DFT results

Crystal & Space group & System & Method & Remark & Result \\
\hline
acetylacetone (enol) adsorbed on β-Si3N4(0001) with 6.0 Cl and 6.0 NH per nm² & - & non-dissociative adsorption, θ = 0.67 nm⁻² & RPBE-D3//r2SCAN+rVV10 & not checked against measurements & adsorption energy (negative if bound) -0.37 eV \\
zinc-blende InP & F-43m & B on In's site next to interstitial H, charge +1, C3v symmetry, local vibrational mode: the 4th highest of 10 & r2SCAN & - & harmonic vibrational frequency shift on substituting ¹⁰B for the defect's ¹¹B 15.7 cm⁻¹ \\
amorphous indium gallium oxide with an atomic In:Ga ratio of 1:2 & - & O atom (bonded to 1 In and 2 Ga; 3.88 Å from the defect) (the higher in coupling of 2 such) at an O vacancy holding two H (charge +2; as one H on metal and a hydroxyl; the missing O was bonded to 2 Ga; nearest metals Ga at 1.8 Å, Ga at 2.0 Å, Ga at 2.7 Å, In at 3.3 Å and In at 3.5 Å) & LAK on r2SCAN geometries & such values missed their lab check; a learned potential made the glass & electric quadrupole coupling constant C_Q of the O-17 nucleus 5.17 MHz \\
zinc-blende SiGe & F-43m & interstitial vanadium (V, which isn't a vacancy), an ordered alloy, charge +2, spin 3/2, about Td symmetry, nucleus: Ge with 4 Si at 2.39 to 2.40 Å, 4.91 Å from the atom with the most spin, mean of 4 alike & HSE06 & the isotropic part lacks core polarization & principal HFCC A(⁷³Ge), smallest in magnitude -2.99 MHz; ⁷³Ge principal hyperfine coupling constant of intermediate magnitude -2.99 MHz; principal ⁷³Ge HFCC of greatest magnitude -4.16 MHz \\
W(110), with half a layer of O in threefold hollows (2×1) & - & C atom (in CH3; bonded to 3 H, and to 3 W of the surface) of the adsorbed product of the step InMe3 → InMe2* + Me*, coverage 0.88 per nm² & RPBE ΔSCF on r2SCAN+rVV10 geometries & its lab check passed, but had no case like this; the product may have lower forms & C 1s binding energy (referenced to the Fermi level, calibrated to one measured line) 284.02 eV \\
IGZO (InGaZnO₄) & - & recoiling O atom, layered Ga/Zn-ordered phase, b < a < c, coordinated to 1 Ga + 3 In, 182 atoms, T = 0 K, direction [-1 0.49 -0.37] at 60° to the closest bond, passing 0.8 Å from the Zn atom 3.7 Å along the path, one run at 20.6 eV recoil & r2SCAN molecular dynamics & may be off, as a trajectory didn't conserve energy well & distance of the primary knock-on atom (PKA) from its initial position at 28.47 fs 2.76 Å; distance of the primary knock-on atom (PKA) from its initial position at 41.26 fs 2.89 Å; distance of the primary knock-on atom (PKA) from its initial position at 63.08 fs 2.88 Å; distance of the primary knock-on atom (PKA) from its initial position at 92.71 fs 3.19 Å; distance of the primary knock-on atom (PKA) from its initial position at 139.7 fs 3.25 Å; distance of the primary knock-on atom (PKA) from its initial position at 209.96 fs 3.37 Å \\
amorphous indium zinc oxide with an atomic In:Zn ratio of 2:1 & - & In atom (bonded to 6 O at 2.12 to 2.41 Å), defect-free, melt-quenched sample 8 & r2SCAN with semicore states & such values missed their lab check, which had only other elements; a learned potential made the glass; the sign means little, as η is near 1 & ¹¹⁵In quadrupolar coupling constant C_Q 159 MHz \\
NiCl₂ on Al/Ni-terminated NiAl(110) with 3.2 preadsorbed CH₃CH(CH₂)CH₃ per nm² & - & in-plane cell area 0.94 nm² & r2SCAN+rVV10//rev-vdW-DF2 & the same calculation in rev-vdW-DF2 missed its lab check on clean surfaces; it may split as it lands & adsorption energy E_ads (negative = bound) -2.83 eV; ΔΔE_ads vs. clean surface (positive = weaker binding) -0.06 eV \\
single yttrium atom on the (100) face of palladium & - & - & PBEsol & - & nearest Pd neighbor distance at the minimum-energy binding site 2.61 Å; adsorption height at the most stable site, measured from the clean surface's topmost atom 1.75 Å; Bader partial charge at the energetically preferred site 1.47 e; absolute Hirshfeld spin moment of the adatom at its most stable site 0.00 Bohr magnetons \\
amorphous indium zinc oxide with an atomic In:Zn ratio of 1:1 & - & O atom (bonded to 1 In and 2 Zn; 3.93 Å from the defect) at an O vacancy (charge 0; the missing O was bonded to 1 In and 2 Zn; nearest metals Zn at 1.4 Å, Zn at 1.7 Å, In at 1.9 Å, Zn at 3.4 Å and Zn at 3.5 Å) & LAK on r2SCAN geometries & such values missed their lab check; a learned potential made the glass & electric quadrupole coupling constant C_Q of the O-17 nucleus 4.84 MHz \\
α-quartz SiO2(10-10) with 7.6 vicinal silanols per nm² & - & ordered monolayer of the aminosilane C22H49NSi (O-H* + R-SiMe2(NMe2) → O-SiMe2R* + HNMe2, R = octadecyl), 2.55 molecules per square nanometre, with 2 in the computational cell & BEEF-vdW on rev-vdW-DF2 geometries & not checked against measurements & ΔE_rxn per molecule (vs uncoated surface + gas, negative if favourable) -1.75 eV \\
amorphous gallium zinc oxide with an atomic Ga:Zn ratio of 1:5 & - & O atom (of a hydroxyl; neighbours Zn at 1.94 Å (which has 4 O), Zn at 2.05 Å (4 O), Zn at 2.07 Å (4 O); H at 1.003 Å; 1.0 Å from the defect) at interstitial H (charge +1; as a hydroxyl; nearest metals Zn at 2.4 Å, Zn at 2.4 Å, Zn at 2.6 Å, Zn at 2.8 Å and Zn at 2.8 Å), broadening width 1 eV, energies corrected to reproduce the experimental peak in ZnO & r2SCAN with a full core hole & not checked against measurements; a learned potential made the glass; includes a lasting rearrangement of the glass & X-ray absorption cross section at the single peak of the oxygen K edge 1.66 Mb \\
hafnium silicate (HfSiO₄) & I4₁/amd & Ti_Hf center, charge -1, spin 1/2, about D2d symmetry, nucleus: O with 1 Si at 1.62 Å and 2 Hf at 2.12 to 2.25 Å, 4.05 Å from the atom with the most spin, mean of 8 alike & HSE06 & - & ¹⁷O isotropic hyperfine coupling constant -0.21 MHz; uniaxial hyperfine constant b of the oxygen-17 nucleus (A∥ = a + 2b) -0.19 MHz; Voronoi spin population of the atom 0.000 electrons \\
one additional C atom incorporated in an amorphous Ta₅₀C₂₅N₂₅ matrix & - & avg. across cells & r2SCAN & not checked against measurements; a most stable site has a host atom moved to another place, and a lower one may have been missed; one hop may have a higher saddle; exchange with the host's own atoms wasn't searched, and may be easier; a learned potential made the glass & ZPE correction to ED -0.01 eV \\
lone cadmium atom on a free-standing one-layer GaS membrane with one missing S atom in the top face & - & - & HSE06+rVV10 on r2SCAN+rVV10 geometries & the same calculation in r2SCAN+rVV10 missed its lab check & energy at the penetration transition state, referenced to the free atom 1.77 eV; energy of the penetration transition state referenced to the adatom on the pristine sheet 1.94 eV \\
AbbA BaaB AccA CaaC-stacked 4-layer GaSe & - & sites labeled bottom to top, uppercase for anions and lowercase for cations & LDA & not checked against measurements; the LDA lacks long-range dispersion & interlayer binding energy Eb per interface 8.82 meV/Å^2 \\
diplatinum silicide (Pt₂Si) & I4/mmm & free-standing 1.89 nm thick (001) film, 13 atomic planes, both outermost planes Si, [010] transport at 300 K & RPBE on rescaled r2SCAN geometries & not checked against measurements & Sharvin conductance per width GSh/W at a Fermi-level offset of -0.2 eV 10.3 G₀/nm; Sharvin conductance per width GSh/W at a Fermi-level offset of -0.1 eV 9.82 G₀/nm; Sharvin conductance per width GSh/W at a Fermi-level offset of +0.1 eV 10.0 G₀/nm; Sharvin conductance per width GSh/W at a Fermi-level offset of +0.2 eV 9.76 G₀/nm \\
monoclinic HfO2 & P21/c & Al on Hf's site next to a vacancy of O, on the O site with 3 Hf neighbours at a mean 2.08 Å, net spin 1 μB at charge +2 and 0 μB at charge +1, in a metastable form at charge +1 & HSE06 + one-dimensional multiphonon theory & the host also self-traps holes; such values missed their lab check badly, and real capture can be far faster & direct multiphonon-emission cross section for valence-band hole capture at room temperature, q = +1 6e-19 cm²; direct multiphonon-emission cross section for valence-band hole capture at 150 K, q = +1 6e-21 cm²; direct multiphonon-emission cross section for valence-band hole capture at 450 K, q = +1 4.8e-18 cm²; hole capture coefficient Cp at room temperature by direct multiphonon capture, initial charge state +1 3.9e-12 cm³/s; thermal activation energy of σp near 300 K, hole capture by the defect in charge state +1 0.15 eV \\
aqueous oxidation of the Si-Sb bond of Si(OH)3-SbH2 (a cluster model of antimony-doped silicon) by HO2⁻ & - & 3 extra explicit H2O, [etchant] = 1 M, multistep oxidation pathway & LC-ωPBE-D3(BJ)/SMD//B3LYP-D4 & this method missed its lab check & ΔG‡ at 25 °C (maximum rise in G from the reactants or any prior minimum) 43.4 kJ mol⁻¹; base-10 logarithm of the per-bond Eyring rate in s⁻¹ at 25 °C and an etchant concentration of 1 mol L⁻¹ 5.2 \\
A-lanthanum oxide & - & Al_La-V_O associate, charge -1, spin 1/2, on the O site with 4 La at a mean 2.39 Å, about Cs symmetry, nucleus: La with 6 O at 2.35 to 2.86 Å, 3.83 Å from the atom with the most spin & r2SCAN on HSE06 geometries & hardly checked against measurements for such a metal; the orbital term is left out, and may be large; the isotropic part lacks core polarization & ¹³⁹La isotropic hyperfine coupling constant 133 MHz; anisotropic ¹³⁹La hyperfine coupling constant b (A∥ = a + 2b) 5.53 MHz \\
H/Si(111) (initially one H atop each surface Si) with 5.2 × 10¹⁴ cm⁻² of added HF & - & recoil ejection of H from the surface, H atom 1.44 Å below the topmost atom, with 1 H-Si bond to the surface, recoil along the outward surface normal, 1.15 nm² cell, 0 K & r2SCAN & this method missed its lab check on differences between elements' cohesive energies & unrelaxed binding energy of H (cost of removal as a neutral atom, all atoms fixed) 3.71 eV \\
CaF2 & Fm-3m & interstitial N, in the lowest form on its migration path & HSE06 & the supercell may bias an open shell's anisotropy; not checked against measurements & lowest principal value of the force dipole tensor at defect charge q = +1, Fermi level at the top of the valence band (positive when it dilates the crystal) 4.1 eV; second-largest principal value of the elastic dipole tensor Pij at q = +1 with the Fermi level at the valence band edge (positive sign for expansion) 8.6 eV; highest principal component of the elastic dipole tensor, P_max (charge state +1, Fermi level at the valence band maximum, positive for expansion of the host) 8.6 eV \\
the aqueous cleavage of the B-O bond of B(OH)F-OSi(OH)3 (a cluster model of borosilicate glass) by HF with H3PO4 & - & 3 further explicit waters, etchant at 1 mol/L, its parts already together, associative path & PBE0-D3(BJ)/SMD//B3LYP-D4 & this method missed its lab check; the change with temperature is unreliable; rough, as its top isn't a saddle & log10(k_Eyring/s⁻¹) per bond at 80 °C with 1 mol/L pre-associated etchant 5.8; log10(k_Eyring/s⁻¹) per bond at 160 °C with 1 mol/L pre-associated etchant 5.4 \\
cobalt disilicide (CoSi₂) & Fm-3m & randomly placed Zn atoms on Co sites, 17% of Co sites, equivalent to 5.8 per 100 total lattice sites, no thermal vibrations, isotropic average & r2SCAN + Kubo-Greenwood on PBEsol geometries & over 15% unsure, as the sampled cells differ; the extrapolation to zero broadening is over 20% unsure & ρ_res 20.2 μΩ-cm; residual resistivity per unit defect concentration 3.5 μΩ cm per % of sites \\
Ru₂Al₃ & I4/mmm & vacancy-mediated migration of Re, Al sublattice, paired with V_Al, rich limits at the elemental references or the onset of spontaneous vacancy formation, other compounds not considered & r2SCAN & this method missed its lab check; diffusion in real samples may be far faster & activation energy for diffusion including vacancy formation in the ruthenium-rich limit 2.91 eV; activation energy for diffusion including vacancy formation in the aluminum-rich limit 4.19 eV \\
3C-silicon carbide & F-43m & Niᵢ center, neutral charge state & r2SCAN + T-matrix & not checked against measurements & lowest resonant phonon-scattering frequency, sharp or broad, from the scattering phase shifts 4.9 THz \\
amorphous 5:1:3 indium-gallium-zinc oxide & - & O atom (bonded to 3 In and 1 Zn at 2.00 to 2.37 Å), defect-free, melt-quenched sample 5 & LAK on r2SCAN geometries & such values missed their lab check; a learned potential made the glass & electric quadrupole coupling constant C_Q of the O-17 nucleus 1.08 MHz \\
Ir(111)-(2×2) with 0.25 ML of O in fcc sites & - & C atom (bonded to 3 C, and to O of the surface) of intact adsorbed (1,3-cyclohexadiene)(methylcyclopentadienyl)iridium, at a coverage of 0.98/nm² & PBEsol ΔSCF on r2SCAN+rVV10 geometries & not checked against measurements; partly dissociated, with a bond stretched by over 18%; a bond of the surface opens & core-level C 1s binding-energy shift (relative to C bonded to 3 C and Ir in gaseous Ir(MeCp)(chd), after adding the adsorbate-free surface's work function) 0.70 eV \\
a-HfO₂ on a-InGa₃Zn₂O₈ & - & In atom (bonded to 6 O at 2.12 to 2.23 Å; 1.2 Å from the defect's centre; 2.2 Å into the amorphous InGa3Zn2O8 from the interface) at a Ga vacancy with added 3 H (charge +3; spin moment 1 μB; 2.4 Å into the amorphous InGa3Zn2O8 from the interface) in a stack & HSE06 ΔSCF & atoms' shifts narrowly missed their lab check; one small model of the interface; the mean of any spin-split line; includes a wider rearrangement of the stack; an unsure alignment; atoms move off their sites & In 3d core-level shift relative to the same atom in the defect-free structure 0.84 eV \\
second transition state for cleavage of the Ta–O bond in the Ta₂O₅ cluster model TaO(OH)₂-OTaO(OH)₂ by HF₂⁻ in water & - & 1 further explicit water, etchant at 1 mol/L, a path on which the metal first binds the new group; at this point: Ta-F forms and H transfer & B3LYP-D4/C-PCM & - & interatomic distance r(Ta-O) for the bond to the departing group 1.878 Å; imaginary frequency magnitude 77 cm⁻¹; length of the forming Ta–F bond 3.072 Å; ∠(incoming group···central atom–leaving group) 75 deg \\
amorphous indium gallium oxide with an atomic In:Ga ratio of 1:1 & - & O atom (bonded to 1 In and 2 Ga; 3.03 Å from the defect) at an O vacancy holding two H (charge 0; as two H on metals; the missing O was bonded to 3 Ga; nearest metals Ga at 1.6 Å, Ga at 2.1 Å, Ga at 2.4 Å, In at 3.3 Å and Ga at 3.4 Å) & r2SCAN & not checked against measurements; a learned potential made the glass; includes a lasting rearrangement of the glass; with the core hole its sign may differ & initial-state oxygen 1s core-electron binding energy minus its mean value in the film without defects -0.04 eV; initial-state O 1s core-level binding energy shift relative to the same atom in the defect-free structure -0.14 eV \\
hydroxylated α-Al2O3(0001), with 15.3 bridging OH per nm² & - & band of the O-H stretch of hydrogen-bonded OH bonded to two Al (the higher in wavenumber of 2 such; one mode per cell) at the reacting site after the step O-SiMe3* + AlMe3 → O-AlMe2* + SiMe4 (earlier: SiMe3(NMe2) binds at O-H and loses NMe2 as HNMe2), 1.4 nm² cell & r2SCAN+rVV10 & such values missed their lab check in r2SCAN+rVV10; the product may have lower forms & harmonic vibrational frequency 3835 cm⁻¹; harmonic wavenumber with deuterium substituted for hydrogen 2791 cm⁻¹ \\